Within vdW-DF-cx, a substitutional gold impurity at the magnesium site (Au_Mg) in AlTi3Mg2S8 in R-3m (1-in-4 replacement) is found to have a density of states within about 0.4 eV of the Fermi energy of 0.541 states/eV per atom, a spin polarization near the Fermi level of 46.84 %, a M_tot per cell of 4.179 μ_B and a maximum spin magnetic moment on a single atom of 0.645 μ_B.
Pt6NiZn2 in Fmmm was studied in HSE, where its density of states within about 0.4 eV of the Fermi energy equals 0.512 states/eV per atom.
A neutral oxygen monovacancy (V_O) (next to 1 Al and 3 Ga) in AlGa4CuO8 in F-43m (supercell of 28 atoms) was studied in HSEsol, where its density of states within about 0.4 eV of the Fermi energy equals 0.002 states/eV per atom.
Within r²SCAN, a substitutional tungsten impurity at the vanadium site (W_V) (site 3 of 3) in V10Si6C in P-31m (1-in-20 replacement) is found to have a density of states within about 0.4 eV of the Fermi energy of 0.657 states/eV per atom.
Neutral oxygen at an interstitial site (O_i) in W2Ti in I4/mmm (supercell of 27 atoms) was studied in r²SCAN, where its density of states within about 0.4 eV of the Fermi energy equals 0.737 states/eV per atom.
Within HSE12, orthorhombic Cu2GeSe3 (remark: doubtful: the average over energy may be far from the value at the Fermi level itself, and can even change the other way) is found to have a density of states within about 0.4 eV of the Fermi energy of 0.020 states/eV per atom.
GaTi2N MAX phase was studied in DFT-LDA, where its density of states within about 0.4 eV of the Fermi energy equals 0.433 states/eV per atom.
Within DFT-LDA, a substitutional platinum impurity at the iridium site (Pt_Ir) in Rh3Ir3Mo2 in P-6m2 (1-in-9 replacement) is found to have a density of states within about 0.4 eV of the Fermi energy of 0.776 states/eV per atom.
Within N12-SX, Hf5Te8 in C2/m is found to have a density of states within about 0.4 eV of the Fermi energy of 0.349 states/eV per atom.
NbGeTe4 in Cmc21 was studied in rVV10, where its density of states within about 0.4 eV of the Fermi energy equals 0.474 states/eV per atom.
TaNi4Cu in F-43m was studied in r²SCAN, where its density of states within about 0.4 eV of the Fermi energy equals 0.678 states/eV per atom.
Within HSE, Zr5TiZn6 in Cmmm is found to have a density of states within about 0.4 eV of the Fermi energy of 0.325 states/eV per atom.